When Sc6AsP4Bi [C2/m, No. 12] is calculated with MACE-MPA-0 (machine-learned potential), the Voigt–Reuss–Hill shear modulus is 54.10 GPa, the Hill Young's modulus E_H is 134.4 GPa, the polycrystalline Poisson's ratio ν (Hill average) is 0.242, the polycrystalline P-wave velocity is 5.885 km/s, the v_t (polycrystal) is 3.433 km/s and the θ_D^el is 414.7 K.
When CuHg2InS4 [Pmn21] is calculated with MACE-MPA-0+D3(BJ) (machine-learned potential), the Voigt–Reuss–Hill shear modulus is 15.67 GPa, the Hill Young's modulus E_H is 43.31 GPa, the polycrystalline Poisson's ratio ν (Hill average) is 0.382, the polycrystalline P-wave velocity is 3.620 km/s, the v_t (polycrystal) is 1.581 km/s and the θ_D^el is 185.7 K.
When LaKF4 [P4/mmm, No. 123] (at the lattice parameters of LaAgF4) is calculated with PET-MAD-S 1.6 (machine-learned potential), the Voigt–Reuss–Hill shear modulus is 33.28 GPa, the Hill Young's modulus E_H is 87.67 GPa, the second-order elastic constant C11 is 153.1 GPa, the second-order elastic constant C12 is 55.47 GPa, the second-order elastic constant C13 is 53.75 GPa and the second-order elastic constant C33 is 101.8 GPa.
When MnRu8Pt2Pd [Amm2, No. 38] is calculated with MACE-MPA-0 (machine-learned potential) (remark: not the ground state), the Voigt–Reuss–Hill shear modulus is 160.8 GPa, the Hill Young's modulus E_H is 403.6 GPa, the polycrystalline Poisson's ratio ν (Hill average) is 0.255, the polycrystalline P-wave velocity is 6.070 km/s, the v_t (polycrystal) is 3.483 km/s and the θ_D^el is 475.7 K.
We ran PET-OMat-S (machine-learned potential) on HfNi7 [P-6m2] and found that its Voigt–Reuss–Hill shear modulus is 66.64 GPa, its Hill Young's modulus E_H is 178.7 GPa, its second-order elastic constant C11 is 277.9 GPa, its second-order elastic constant C12 is 149.9 GPa, its second-order elastic constant C13 is 125.4 GPa and its second-order elastic constant C33 is 324.3 GPa.
We ran PET-OMat-S (machine-learned potential) on ZrVFe3Co [R3m, No. 160] and found that its Voigt–Reuss–Hill shear modulus is 57.91 GPa, its Hill Young's modulus E_H is 153.3 GPa, its second-order elastic constant C11 is 225.7 GPa, its second-order elastic constant C12 is 84.02 GPa, its second-order elastic constant C13 is 111.4 GPa and its second-order elastic constant C33 is 249.6 GPa.
When Pb2BiI [R-3m, No. 166] is calculated with LDA, the Voigt–Reuss–Hill shear modulus is 19.90 GPa, the Hill Young's modulus E_H is 51.15 GPa, the second-order elastic constant C11 is 68.46 GPa, the second-order elastic constant C12 is 23.91 GPa, the second-order elastic constant C13 is 31.18 GPa and the second-order elastic constant C33 is 49.36 GPa.
When Sr2Ag2PtO2Se2 [I4/mmm, No. 139] is calculated with PET-OMat-S (machine-learned potential), the Voigt–Reuss–Hill shear modulus is 28.54 GPa, the Hill Young's modulus E_H is 75.34 GPa, the second-order elastic constant C11 is 155.5 GPa, the second-order elastic constant C12 is 58.74 GPa, the second-order elastic constant C13 is 42.48 GPa and the second-order elastic constant C33 is 76.20 GPa.
We ran PET-OMAD-S (machine-learned potential) on MgCdZnSe3 [Imm2] and found that its Voigt–Reuss–Hill shear modulus is 17.40 GPa, its Hill Young's modulus E_H is 47.01 GPa, its polycrystalline Poisson's ratio ν (Hill average) is 0.351, its polycrystalline P-wave velocity is 3.985 km/s, its v_t (polycrystal) is 1.910 km/s and its θ_D^el is 217.3 K.
When MnPb3S2Te2 [R-3m] is calculated with PET-OMat-S (machine-learned potential), the Voigt–Reuss–Hill shear modulus is 11.35 GPa, the Hill Young's modulus E_H is 31.49 GPa, the second-order elastic constant C11 is 51.65 GPa, the second-order elastic constant C12 is 45.47 GPa, the second-order elastic constant C13 is 38.30 GPa and the second-order elastic constant C33 is 75.75 GPa.
We ran MACE-MPA-0 (machine-learned potential) on Sc4P3Bi [Pm-3m, No. 221] and found that its Voigt–Reuss–Hill shear modulus is 55.09 GPa, its Hill Young's modulus E_H is 135.6 GPa, its second-order elastic constant C11 is 195.1 GPa, its second-order elastic constant C12 is 28.60 GPa, its second-order elastic constant C44 is 41.54 GPa and its polycrystalline Poisson's ratio ν (Hill average) is 0.231.
We ran PET-OMat-S (machine-learned potential) on Zr4Co5Ag3Sn4 [P-43m] and found that its Voigt–Reuss–Hill shear modulus is 24.34 GPa, its Hill Young's modulus E_H is 68.74 GPa, its second-order elastic constant C11 is 140.2 GPa, its second-order elastic constant C12 is 125.0 GPa, its second-order elastic constant C44 is 50.28 GPa and its polycrystalline Poisson's ratio ν (Hill average) is 0.412.
When CdIn2O4 [R3m, No. 160] is calculated with r2SCAN, the Voigt–Reuss–Hill shear modulus is 46.32 GPa, the Hill Young's modulus E_H is 125.8 GPa, the second-order elastic constant C11 is 223.2 GPa, the second-order elastic constant C12 is 116.1 GPa and the second-order elastic constant C13 is 106.8 GPa.
We ran r2SCAN+D3(BJ) on TiS2 [P42/nmc, No. 137] and found that its Voigt–Reuss–Hill shear modulus is 12.86 GPa, its Hill Young's modulus E_H is 32.73 GPa, its second-order elastic constant C11 is 72.30 GPa, its second-order elastic constant C12 is 8.42 GPa and its second-order elastic constant C13 is 11.67 GPa.
We ran SevenNet-0 (machine-learned potential) on RuCo4Ni3 [Pmm2, No. 25] and found that its Voigt–Reuss–Hill shear modulus is 64.87 GPa, its Hill Young's modulus E_H is 178.2 GPa, its polycrystalline Poisson's ratio ν (Hill average) is 0.374, its polycrystalline P-wave velocity is 5.823 km/s, its v_t (polycrystal) is 2.614 km/s and its θ_D^el is 392.2 K.
When ZrGaCd2 [I4/mmm] is calculated with PET-OMAD-S (machine-learned potential), the Voigt–Reuss–Hill shear modulus is 17.71 GPa, the Hill Young's modulus E_H is 49.77 GPa, the second-order elastic constant C11 is 114.4 GPa, the second-order elastic constant C12 is 113.3 GPa, the second-order elastic constant C13 is 61.02 GPa and the second-order elastic constant C33 is 105.3 GPa.
We ran SevenNet-l3i5+D3(BJ) (machine-learned potential) on C24Cl16N2 [P21/c, No. 14] and found that its Voigt–Reuss–Hill shear modulus is 2.75 GPa, its Hill Young's modulus E_H is 7.50 GPa and its polycrystalline Poisson's ratio ν (Hill average) is 0.364.
When La3Cu7Pd2 [R-3m] is calculated with PET-OMat-S (machine-learned potential), the Voigt–Reuss–Hill shear modulus is 25.00 GPa, the Hill Young's modulus E_H is 68.55 GPa, the second-order elastic constant C11 is 121.7 GPa, the second-order elastic constant C12 is 77.36 GPa, the second-order elastic constant C13 is 65.59 GPa and the second-order elastic constant C33 is 137.9 GPa.
When Hf2MnCo3 [R-3m, No. 166] is calculated with PET-OMat-S (machine-learned potential), the Voigt–Reuss–Hill shear modulus is 69.57 GPa, the Hill Young's modulus E_H is 182.9 GPa, the second-order elastic constant C11 is 273.7 GPa, the second-order elastic constant C12 is 108.9 GPa, the second-order elastic constant C13 is 113.6 GPa and the second-order elastic constant C33 is 260.5 GPa.
When Co2Pt3Ni3 [Cm, No. 8] is calculated with EAM (force field), the Voigt–Reuss–Hill shear modulus is 57.38 GPa, the Hill Young's modulus E_H is 156.5 GPa, the polycrystalline Poisson's ratio ν (Hill average) is 0.364, the polycrystalline P-wave velocity is 4.275 km/s, the v_t (polycrystal) is 1.976 km/s and the θ_D^el is 286.1 K.
We ran MACE-MPA-0 (machine-learned potential) on Fe2Co5 [Immm, No. 71] and found that its Voigt–Reuss–Hill shear modulus is 47.05 GPa, its Hill Young's modulus E_H is 128.0 GPa, its polycrystalline Poisson's ratio ν (Hill average) is 0.360, its polycrystalline P-wave velocity is 5.034 km/s, its v_t (polycrystal) is 2.351 km/s and its θ_D^el is 350.9 K.
We ran MACE-MPA-0 (machine-learned potential) on ordered Sr0.5Ba0.5O2 [C2/m, No. 12] and found that its Voigt–Reuss–Hill shear modulus is 38.94 GPa, its Hill Young's modulus E_H is 100.6 GPa, its polycrystalline Poisson's ratio ν (Hill average) is 0.292, its polycrystalline P-wave velocity is 5.165 km/s, its v_t (polycrystal) is 2.800 km/s and its θ_D^el is 368.4 K.
When Mo2FeTe4 [P-1, No. 2] is calculated with PET-OMat-S (machine-learned potential), the Voigt–Reuss–Hill shear modulus is 23.59 GPa, the Hill Young's modulus E_H is 58.66 GPa, the polycrystalline Poisson's ratio ν (Hill average) is 0.243, the polycrystalline P-wave velocity is 3.102 km/s, the v_t (polycrystal) is 1.806 km/s and the θ_D^el is 204.3 K.
We ran PET-OMat-S (machine-learned potential) on V2Te [C2/m, No. 12] and found that its Voigt–Reuss–Hill shear modulus is 46.39 GPa, its Hill Young's modulus E_H is 119.3 GPa, its polycrystalline Poisson's ratio ν (Hill average) is 0.286, its polycrystalline P-wave velocity is 4.658 km/s, its v_t (polycrystal) is 2.549 km/s and its θ_D^el is 324.2 K.
When Na2InAlS4 [I-4] (on the lattice of Na2InAlSe4) is calculated with PBEsol, the Voigt–Reuss–Hill shear modulus is 13.04 GPa, the Hill Young's modulus E_H is 31.33 GPa, the second-order elastic constant C11 is 42.36 GPa, the second-order elastic constant C12 is 3.64 GPa and the second-order elastic constant C13 is 12.97 GPa.
When Ba2In2O5 [P21/c, No. 14] is calculated with SevenNet-l3i5 (machine-learned potential), the Voigt–Reuss–Hill shear modulus is 10.92 GPa, the Hill Young's modulus E_H is 30.47 GPa, the polycrystalline Poisson's ratio ν (Hill average) is 0.395, the polycrystalline P-wave velocity is 3.719 km/s, the v_t (polycrystal) is 1.551 km/s and the θ_D^el is 181.8 K.
When Pt5NiP [P4/mmm, No. 123] is calculated with PET-OMat-S (machine-learned potential), the Voigt–Reuss–Hill shear modulus is 61.61 GPa, the Hill Young's modulus E_H is 168.7 GPa, the polycrystalline Poisson's ratio ν (Hill average) is 0.369, the polycrystalline P-wave velocity is 4.207 km/s, the v_t (polycrystal) is 1.914 km/s and the θ_D^el is 260.3 K.
When ZnAl2HfN4 [Pm, No. 6] is calculated with MACE-MPA-0+D3(BJ) (machine-learned potential), the Voigt–Reuss–Hill shear modulus is 79.62 GPa, the Hill Young's modulus E_H is 207.1 GPa, the polycrystalline Poisson's ratio ν (Hill average) is 0.300, the polycrystalline P-wave velocity is 6.722 km/s, the v_t (polycrystal) is 3.590 km/s and the θ_D^el is 523.1 K.
When CuCd2InS4 [Cm, No. 8] is calculated with MACE-MPA-0 (machine-learned potential), the Voigt–Reuss–Hill shear modulus is 18.04 GPa, the Hill Young's modulus E_H is 48.52 GPa, the polycrystalline Poisson's ratio ν (Hill average) is 0.345, the polycrystalline P-wave velocity is 4.077 km/s, the v_t (polycrystal) is 1.983 km/s and the θ_D^el is 229.8 K.
We ran PET-OMat-S (machine-learned potential) on IrCo2RuSi4 [Pmmm] and found that its Voigt–Reuss–Hill shear modulus is 63.84 GPa, its Hill Young's modulus E_H is 174.6 GPa, its polycrystalline Poisson's ratio ν (Hill average) is 0.367, its polycrystalline P-wave velocity is 5.811 km/s, its v_t (polycrystal) is 2.663 km/s and its θ_D^el is 389.5 K.
When PtBiSe [Pmn21, No. 31] is calculated with PET-MAD-S 1.6 (machine-learned potential), the Voigt–Reuss–Hill shear modulus is 25.25 GPa, the Hill Young's modulus E_H is 69.25 GPa, the polycrystalline Poisson's ratio ν (Hill average) is 0.371, the polycrystalline P-wave velocity is 3.329 km/s, the v_t (polycrystal) is 1.507 km/s and the θ_D^el is 175.3 K.
We ran EAM (force field) on Al2Co5Ni [I4/mmm, No. 139] and found that its Voigt–Reuss–Hill shear modulus is 41.49 GPa, its Hill Young's modulus E_H is 112.4 GPa, its second-order elastic constant C11 is 203.4 GPa, its second-order elastic constant C12 is 69.35 GPa, its second-order elastic constant C13 is 113.6 GPa and its second-order elastic constant C33 is 158.0 GPa.